DFT results

Ce3AlVS7 (space group P6_3) (300 K) was studied in r²SCAN, where its lattice contribution to the thermal conductivity parallel to a equals 1.6 W m⁻¹ K⁻¹, its lattice contribution to the b-axis thermal conductivity equals 1.6 W m⁻¹ K⁻¹ and its LTC along the c-axis equals 2.6 W m⁻¹ K⁻¹.